Calculated properties

Task: estimate the r2SCAN+rVV10 result for K2PuI4Br2 (space group C2/m).
Answer: Pu–Br nearest-neighbor distance 2.75 Å, Pu–I nearest-neighbor distance 2.99 Å and K–Br nearest-neighbor distance 3.28 Å

Task: estimate the r2SCAN+rVV10 result for P4Rb6Tc (space group P63mc).
Answer: Tc–P nearest-neighbor distance 2.26 Å and Rb–P nearest-neighbor distance 3.37 Å